compound, system, method, remark, energy of the transition state relative to the gas-phase reactant [eV]
reaction HI* → H* + I* on Ir(111) precovered with 2.5 Me-amd per nm², "1.61 nm² cell, Me-amd: N,N'-dimethylacetamidinate", r²SCAN+rVV10//rev-vdW-DF2, the same calculation in rev-vdW-DF2 missed its lab check on clean surfaces' barriers; any barrier to entering the layer is left out; the saddle is mainly another motion than the bond's breaking, -0.44
the reaction HCOOH* → CHOH* + O* on Rh(111) precovered with 1.9 (EtCp) per nm², 1.57 nm² cell, optB88-vdW//rev-vdW-DF2, the same calculation in rev-vdW-DF2 missed its lab check on clean surfaces' barriers; any barrier to entering the layer is left out, 0.17
H2O* → OH* + H* on Mo(110) already carrying 5.3 × 10¹⁴ Cl adatoms/cm², periodic surface cell of 1.12 square nanometres, RPBE//rev-vdW-DF2, any barrier to entering the layer is left out, 0.81
the reaction Si2Cl6* → SiCl2SiCl3* + Cl* on Si-terminated tetragonal MoSi2(112) precovered with 16.9 Si per nm², 1.24 nm² cell, RPBE//rev-vdW-DF2, the layer has a lower arrangement that the search missed; the surface itself rearranges; counts from the reactant's rearranged layer; DFT didn't follow the whole path, 1.25
reaction Ru(CH2CHCH2)2(cod)* → Ru(CH2CHCH2)2* + cod* on Ru(0001) precovered with 7.5 O per nm², "1.59 nm² cell, cod: 1,5-cyclooctadiene", RPBE//rev-vdW-DF2, -, 2.21